First-principles data

* O vacancy near the interface between monoclinic ZrO₂(001) and amorphous SiO₂, ZrO₂ on top, 5.9 Å into the monoclinic ZrO2 from interface 1, at a site bonded to 3 Zr: HSE06 hybrid DFT (remark: one site in one model) integrated spin density in charge state -1 1 μB, R_min(Zr-Zr) across the vacancy (charge -1) 3.29 Å, maximum Hirshfeld spin moment on a single atom (Zr), charge state -1 0.43 μB
* second TS of hydrolytic Si–O bond scission by H2O in aqueous Si(OSiH₃)(OH)₂-OSiH₃ (a molecular model of SiO₂), 3 further explicit waters, in pure water, associative path; at this point: 2 H transfers: ωB97M-V/SMD//B3LYP-D4 Wiberg bond order (WBO) of the silicon–oxygen bond to the leaving group 0.55, q_IAO(central Si) 1.86 e, leaving O atom charge (IAO) -1.03 e
* interstitial O at the (8 9̄ 1 5)/(4 3̄ 1̄ 1̄5) asymmetric grain boundary (86°) of hcp Ru, site ranked 105 of 143 from the most stable by a learned potential, 0.97 solute atoms per nm²: r2SCAN meta-GGA min. O-Ru interatomic distance, d_min 1.91 Å, q_Bader(O solute) -0.97 e, Voronoi atomic volume at the oxygen solute 10.7 Å³
* beta-N₄Si₃, Ti–vacancy defect pair (Ti_Si–v_N), charge -3, spin 1, on the N site with 3 Si at a mean 1.74 Å, about Cs symmetry, nucleus: Si with 4 N at 1.65 to 1.76 Å, 3.31 Å from the atom with the most spin, mean of 2 alike: DD-PBE0 on HSE06 geometries (remark: the ground state is unsure) spin density integrated over the atom's Voronoi cell 0.011 electrons
* RhAl in Pm-3m, interstitial O, under 1 bar each of H2O and H2, if no compound forms: PBEsol on rescaled r2SCAN geometries (remark: not checked against measurements) log₁₀ solubility of O (O/host atomic ratio) at 100 °C -39.6, log₁₀ solubility of O (O/host atomic ratio) at 400 °C -22.7, log₁₀ solubility of O (O/host atomic ratio) at 800 °C -14.7
* bixbyite In₂O₃ in Ia3̄, Ni substituting for In (Ni_In), charge 0, spin 1/2, on the In site with 6 O at a mean 2.18 Å, about Ci symmetry, nucleus: In with 6 O at 2.13 to 2.24 Å, 3.27 Å from the atom with the most spin, mean of 2 alike: r2SCAN on HSE06 geometries C_Q(¹¹⁵In) 131 MHz, spin density integrated over the atom's Voronoi cell 0.001 electrons
* amorphous Ga-Zn oxide (Ga:Zn = 1:1), O atom (bonded to 2 Ga and 1 Zn; to 2 Ga and 2 Zn without the defect; 3.58 Å from the defect) at interstitial H (charge -1; as a hydroxyl; nearest metals Ga at 2.4 Å, Zn at 2.4 Å, Zn at 2.7 Å, Zn at 3.1 Å and Zn at 3.2 Å): LAK on r2SCAN geometries (remark: such values missed their lab check; a learned potential made the glass; metals trap two of the electrons, and in HSE06 such forms are almost never as stable as charge +1; includes a lasting rearrangement of the glass) ¹⁷O quadrupolar coupling constant C_Q 3.95 MHz
* t-Hf₀.₅Zr₀.₅O₂ (101) slab in vacuum (P42/nmc, 5 cation layers), indexed on a 3.6 × 3.6 × 5.2 Å cell, Hf and Zr in alternate planes, with 3 NH3 taken up on each face per 45 Å² cell: LDA on r2SCAN+rVV10 geometries (remark: not checked against measurements; it may have no barrier to the lower form; some molecules are loosely bound and turn easily; sensitive to the arrangement of H; only metastable) vacuum-level difference ΔE_vac between the two sides (absolute value) 0.41 eV
* gas-phase reaction TeCl2 → TeCl + Cl: r2SCAN-D4//PBE0-D3(BJ) (remark: spin-orbit coupling is treated only roughly) bond dissociation enthalpy at 298 K 251.8 kJ/mol
* 3-atom iridium cluster on an unsupported MoS₂ monolayer with one out of 16 upper-layer S atoms missing, lowest form found, unreacted with the surface: r2SCAN+rVV10 (remark: this method missed its lab check; each separated part has a vacancy of its own) cluster binding energy per atom vs. separated adatoms on the surface (positive = bound) -0.12 eV, adatom detachment energy (one atom, final state an isolated adatom) 0.47 eV
* amorphous Al₂O₃ surface with an F coverage of 7.2 nm⁻², reaction Al* + 3 F* + SiH4(g) → Al vacancy + AlHF2(g) + SiH3F(g) at a top Al atom (originally bonded to 2 O and 2 F), 1.11 nm² cell: RPBE//r2SCAN+rVV10 (remark: r2SCAN+rVV10 missed its lab check on which materials etch; one patch of a glass that a learned potential made; the surface is metastable, as it has a lower form) energy of the overall reaction per atom removed 2.21 eV
* two-atom system of uncharged Cl and Ag in free space, lowest electronic state found, classical scattering by the repulsive part of the potential, by centre-of-mass energy: scalar-relativistic Hartree-Fock (remark: not checked against measurements) momentum-transfer cross section at 100 eV 3.90 Å², momentum-transfer cross section at 300 eV 2.40 Å², momentum-transfer cross section at 1000 eV 1.29 Å², momentum-transfer cross section at 3000 eV 0.628 Å²
* amorphous InGaZnO4 of low density (5.53 g/cm³), In atom (bonded to 6 O at 2.14 to 2.29 Å), defect-free, quenched sample 6: r2SCAN with semicore states (remark: such values missed their lab check, which had only other elements; a learned potential made the glass) ¹¹⁵In NQCC (C_Q) 184 MHz
* ion-pair production in the gas phase (e + NbF₄(NCO) → NbF₄⁺ + NCO⁻ + e): ωB97M-V//ωB97X-D3(BJ) (remark: not checked against measurements) thermochemical threshold at 0 K 8.50 eV
* a-In–Ga–Zn–O with cation ratio In:Ga:Zn = 2:1:1, In atom (with a share of the trapped electrons; neighbours O at 2.17, 2.30, 2.33, 2.36 and 2.43 Å; nearest metal Ga at 2.76 Å; 2.96 Å from the defect) at interstitial H (charge -1; as a hydroxyl; nearest metals Zn at 2.5 Å, Ga at 2.8 Å, In at 2.8 Å, In at 3.0 Å and In at 3.0 Å): LAK on r2SCAN geometries (remark: such values missed their lab check, which had only other elements; a learned potential made the glass; it may ionize in a larger cell; metals trap two of the electrons, and in HSE06 such forms are almost never as stable as charge +1) ¹¹⁵In NQCC (C_Q) -251 MHz, η_Q 0.42
* AlMe2Cl adsorbed on Si(111), with one F on each top Si atom, coverage 0.87 per nm², intact: r2SCAN+rVV10 (remark: not checked against measurements; an idealized termination; at best metastable, as a reacted form is lower in r2SCAN+rVV10) adsorption energy relative to ½ [AlMe2Cl]2 0.23 eV
* additional copper atom in the amorphous Zr₂Al₂O₇ matrix, charge +1, mean over cells: r2SCAN meta-GGA (remark: a learned potential made the glass) Bader net charge q_B of Cu at the top of the migration barrier 0.61 e, net spin moment at the migration saddle point 0 μB, closest-atom distance from Cu in the transition-state configuration for migration 1.90 Å, strain energy of the amorphous host at the migration saddle point 0.82 eV
* amorphous phase of SiO₂, one HF molecule, at one cell's bottleneck, in a ring of 9 Si and 9 O atoms, centred 2.19 Å from the nearest atom of the undisturbed glass, closest contact H to O 1.76 Å, at the transition state: r2SCAN+rVV10 (remark: a learned potential made the glass) net AIM charge on the molecule -0.04 e, intramolecular bond distance 0.947 Å, maximum atomic displacement of the glass 0.29 Å, strain energy E_strain of the host glass 0.27 eV
* 2H-Se₂W, Cr substituting for W (Cr_W): G₀W₀@r2SCAN + r2SCAN+rVV10 relaxation energies (remark: a lower state may be missing; less sure for a partly filled d or f shell; not converged with the cell's size; not checked against measurements) (0/1-) thermodynamic transition level above the valence band edge 1.27 eV
* two-atom system of uncharged Ne and Te in free space, lowest electronic state found, positive if the Te end is positive: scalar-relativistic r2SCAN dipole moment at a separation of 3 Å -0.24 D, dipole moment at a separation of 3.25 Å -0.13 D
* reaction Al(CH3CH(CH2)CH3)(iPr-amd)* → Al(CH3CH(CH2)CH3)* + iPr-amd* on Al/Ni-terminated NiAl(110), iPr-amd: N,N'-diisopropylacetamidinate: harmonic transition-state theory on RPBE//rev-vdW-DF2 (remark: the saddle has no imaginary mode on a rigid slab; DFT didn't follow the whole path) log10(k_f/s⁻¹) at 200 °C 4.1, log10(k_f/s⁻¹) at 300 °C 5.7, log10(k_f/s⁻¹) at 400 °C 6.8, log10 of the backward rate constant in site⁻¹ s⁻¹ at 300 °C and unit coverages 7.5
* IrAl in Pm-3m, Pd on Al's site at the antiphase boundary on (110), with a shift of 1/2[1-11], after sliding sideways from the ideal structure: r2SCAN meta-GGA (remark: not checked against measurements; the reference site may not be converged) E_seg at the site nearest the fault plane, negative for binding 0.175 eV
* two-atom system of uncharged Na and Co in free space, lowest electronic state found, spin-unrestricted: scalar-relativistic LDA (remark: unlike r2SCAN's) number of spin-up minus spin-down electrons with the atoms 1.3 Å apart 0.00
* Al(CH₃)₃(ads) on CH₃-precovered Mo(110) with a CH₃ areal density of 7.1 × 10^14 cm⁻², 1.12 nm² cell: RPBE//rev-vdW-DF2 (remark: the same calculation in rev-vdW-DF2 missed its lab check on clean surfaces) adsorption energy E_ads (negative = bound) 0.26 eV
* structural model 3 of the Si(001)/SiO₂ interface, Si dangling bond (backed by three Si, a model of the Pb1 centre) with added F near the interface, 1.1 Å into the Si from interface 1: r2SCAN meta-GGA (remark: one site in one model; the site was built around H, so may be tight; a lower structure may be missing; not checked against measurements) binding energy ΔE_b at E_F − E_V(Si) = 0 (reference: F interstitial 8.1 Å into the Si, positive for a bound state) 2.21 eV, F binding energy referenced to an interstitial site 8.1 Å inside the Si (Fermi level at the center of the Si bandgap, positive if favorable) 2.59 eV, E_b (relative to F_i at 8.1 Å depth in Si, E_F = E_C of Si, positive if bound) 2.77 eV
* the gas-phase reaction SiMe(NMe2)3 + HF → SiMeF(NMe2)2 + HNMe2: ωB97M(2)//PBE0-D3(BJ) (remark: not checked against measurements) enthalpy of reaction at 298 K -92.5 kJ/mol
* a-Ga-Zn-O (cation ratio Ga:Zn = 5:1), Ga atom (bonded to 4 O at 1.81 to 1.92 Å), defect-free, quenched sample 2: r2SCAN with semicore states (remark: such values missed their lab check; a learned potential made the glass; the sign means little, as η is near 1) nuclear quadrupole coupling constant C_Q of ⁷¹Ga 15.6 MHz
* TS3 structure on the Ge–O cleavage pathway of GeCl(OH)₂-OGeH₃ (a molecular model of GeO₂) reacting with H₃PO₄ in water, 3 further explicit waters, etchant at 1 mol/L, associative path; at this point: Ge-O breaks: B3LYP-D4/C-PCM interatomic distance r(Ge-O) for the bond to the departing group 2.870 Å, absolute value of the imaginary frequency 62 cm^-1
* gas-phase dissociation TeH(iPr)⁺ → TeH⁺ + iPr: ωB97M-V//ωB97X-D3(BJ) (remark: not checked against measurements) dissociation energy D_0 2.99 eV
* two-atom system of uncharged He and Y in free space, lowest electronic state found, relative to the separate atoms: scalar-relativistic ωB97M-V (remark: not checked against measurements) E_int at R = 3.5 Å 0.035 eV
* the coincidence interface of B20 CoSi(001) with O-terminated α-quartz SiO2(0001), matched at 8:7 surface cells, rotated by 0°, SiO2 strained by 2.9% and 1.8%: DFT (PBEsol) (remark: not checked against measurements; an idealized interface; a lower structure may exist; the partner has distorted; the bare oxygen-rich face may have a lower form; the interface was relaxed in a higher electronic state; its electronic or magnetic state is unsure) work of cleavage in CoSi, interfacial layer retained at the interface 4.19 J/m^2
* carbon-bridged OSG (SiCOH) with bridging CH₂:O = 1:3 (model Si₃₂C₁₆O₄₈H₃₂), reaction Si-O + HBr → Si-Br + H-O of one molecule with one Si-O bond, at one 1.6 Å bond picked as typical, with the attacked Si bonded to 4 O, and the leaving O to 2 Si at an angle of 158° to the bond: r2SCAN+rVV10 (remark: barely checked against measurements; the glass is a bond-switching model; probably about 0.2 eV too low, to judge by coupled cluster on molecules; the attacked bond doesn't fully break) E_TS (vs. free gas + empty glass) 1.63 eV, E_a (from the molecule's lowest state next to the bond) 2.02 eV